Calculated properties

HSE06@PBE gives Mg2 S3 Se1 Zn2 in Amm2 a computed energy gap of 3.1 eV. PBE+rVV10L gives NiAs-type NiBi in P63/mmc a computed energy gap of 0.0 eV. When it is measured, the band gap is 0 eV (B8_1, a metal, no gap).